DFT results

the Al adatom on the Al/Hf-terminated (001) surface of CrB-type HfAl (ideal cut) was studied in RPBE (remark: the same calculation in r2SCAN missed its lab check on pure metals' adatoms; uses lower magnetic states in which it wasn't relaxed; this ideal face wouldn't be stable in equilibrium), where its migration barrier along [100] equals 0.45 eV and its E_m (⊥ [100]) equals 1.62 eV.
Cobalt diffusing by the vacancy mechanism in titanium disilicide in Fddd, orthorhombic (on Ti's site, paired with a vacancy of Ti, axes a < b < c) was studied in PBEsol on r2SCAN geometries (remark: not checked against measurements; a structure wasn't relaxed in its final electronic state; an upper bound; activation energies built on it missed their lab check), where its migration energy along [011] equals 4.24 eV, its upper limit on the migration energy for diffusion in all three dimensions equals 4.27 eV and its maximum saddle-point energy of the dopant-moving jumps, with the lowest dopant–vacancy pair as zero equals 2.64 eV.
Within PBEsol on r2SCAN geometries, gold diffusing by the vacancy mechanism in hafnium mononitride in Fm-3m, cubic (on Hf's site, paired with a vacancy of Hf) (remark: not checked against measurements; activation energies built on it missed their lab check) is found to have an E_m (3D) of 4.15 eV and a maximum saddle-point energy of the dopant-moving jumps, with the lowest dopant–vacancy pair as zero of 4.15 eV.
Within RPBE, diffusion of the interstitial O along the Σ5 (310)[001] symmetric tilt grain boundary in CsCl-type NiAl (remark: not checked against measurements) is found to have a migration barrier along [001] of 0.96 eV, a migration barrier along [1-30] of 1.69 eV, a minimum migration barrier over directions, relative to the bulk value of 0.87 eV and a migration barrier in the easiest direction minus the bulk's, plus the segregation energy of -1.04 eV.
Paired Zr and Si vacancies in dizirconium silicide in I4/mcm, tetragonal was studied in RPBE (remark: the same calculation in r2SCAN missed its lab check on diffusion in compounds; its lowest form is 2 × Si vacancy plus Si on Zr's site), where its migration energy along the c axis equals 0.87 eV and its activation energy for diffusion along c (formation + migration), stoichiometric crystal at 300 °C equals 6.15 eV.
Within optB86b-vdW on r2SCAN geometries, gold diffusing by the vacancy mechanism in tungsten disilicide in I4/mmm, tetragonal (on Si's site, paired with a vacancy of Si) (remark: not checked against measurements; activation energies built on it missed their lab check) is found to have an E_m in the (001) plane of 0.59 eV, an upper limit on the migration energy for diffusion in all three dimensions of 1.47 eV and a maximum saddle-point energy of the dopant-moving jumps, with the lowest dopant–vacancy pair as zero of 0.45 eV.
Interstitial cobalt diffusion in tantalum metal in Im-3m, cubic was studied in RPBE on r2SCAN geometries (remark: not checked against measurements; activation energies built on it missed their lab check), where its E_m (3D) equals 0.04 eV.
Al on Re's site paired with one Re vacancy in Re2Al in I4/mmm was studied in DFT-r2SCAN (remark: this method missed its lab check on diffusion in compounds; uses lower magnetic states in which it wasn't relaxed), where its basal-plane migration energy equals 2.53 eV and its Q⊥c (formation plus migration), stoichiometric crystal at 300 °C equals 5.59 eV.
Within HSE06 on r2SCAN geometries, cobalt diffusing by the vacancy mechanism in vanadium aluminum carbide in P63/mmc, hexagonal (on Al's site, paired with a vacancy of Al) (remark: not checked against measurements; a hybrid on so coarse a k-mesh is unreliable in a metal; activation energies built on it missed their lab check) is found to have an E_m in the (001) plane of 0.86 eV and a maximum saddle-point energy of the dopant-moving jumps, with the lowest dopant–vacancy pair as zero of 0.86 eV.
Interstitial calcium diffusion in α-aluminum oxide (path: the lowest for long-range travel, charge +2) was studied in DFT-HSE06 (remark: not checked against measurements), where its diffusion barrier equals 3.33 eV, its ΔV_m (> 0 if the migration barrier rises under compression) equals 7.2 Å3, its rate of change of the diffusion barrier with equibiaxial tensile strain in the (001) plane equals 300 meV/%, its smallest signed change in migration barrier per unit tensile strain over all orientations, uniaxial stress along [100] equals 79 meV/% and its largest (most positive) strain coefficient of the migration energy among orientations, under uniaxial tension along [100] equals 119 meV/%.
Within RPBE, diffusion of the Al vacancy in bulk CsCl-type RuAl (remark: not checked against measurements; not relaxed in its magnetic state) is found to have a migration barrier E_m of 2.48 eV.
Interstitial calcium diffusion in m-zirconium dioxide (path: the lowest for long-range travel within one plane, charge +2) was studied in DFT-HSE06 (remark: not checked against measurements), where its diffusion barrier equals 2.12 eV.
Within DFT-r2SCAN, the surface vacancy on fcc Al(111) (ideal cut) (remark: this method missed its lab check on pure metals' adatoms) is found to have an E_m of 0.60 eV and an activation energy of diffusion, formation plus migration of 1.23 eV.
Within PBEsol on r2SCAN geometries, interstitial molybdenum diffusion in TaTiN2 in I41/amd, tetragonal (an ordered alloy) (remark: not checked against measurements) is found to have a migration energy along [100] of 1.05 eV, an E_m (3D) of 1.05 eV and a transition-state solution energy of Mo, highest saddle, vs. elemental bulk Mo of 10.02 eV.
Interstitial nickel diffusion in zirconium mononitride in Fm-3m, cubic was studied in PBEsol on r2SCAN geometries (remark: not checked against measurements), where its E_m (3D) equals 0.56 eV and its transition-state solution energy of Ni, highest saddle, vs. elemental bulk Ni equals 6.31 eV.
Within DFT-r2SCAN, an adatom of rhodium on the CsCl-type RhAl(110) surface terminated by both Al and Rh atoms (ideal cut) (remark: this method missed its lab check on pure metals' adatoms; uses lower magnetic states in which it wasn't relaxed) is found to have a migration barrier along [001] of 0.84 eV, a sum of formation and migration energies for diffusion along [001], stoichiometric composition at 300 °C of 2.89 eV, an E_m (⊥ [001]) of 0.84 eV and a diffusion activation energy Q = E_f + E_m across [001], stoichiometric crystal at 300 °C of 2.89 eV.